Simulation summary

BCl3 on β-Si3N4(0001) (6.0 Si-H/nm², 6.0 NH/nm²), 0.67 intact molecules per nm² / r²SCAN+rVV10 / shortest B_ads–N_surf bond distance 1.66 Å / length of the shortest N-H···Cl H-bond, measured from the surface H atom to the acceptor 2.43 Å / largest-magnitude change in B-Cl bond length on adsorption (signed) 0.123 Å